DFT results

r²SCAN gives Pt3ZnGa2 (space group P4/mmm, tetragonal) a formation energy from the elements of -0.6 eV/atom.

r²SCAN gives Nb2AlSiAs2 (space group P-4m2, tetragonal) a formation energy from the elements of -0.6 eV/atom.

r²SCAN gives SrMgZn2(NH2)3F5 (space group P1, triclinic) a formation energy from the elements of -1.6 eV/atom.

r²SCAN gives CsNi12CuZn9As2 (space group P4/mmm, tetragonal) a formation energy from the elements of -0.3 eV/atom.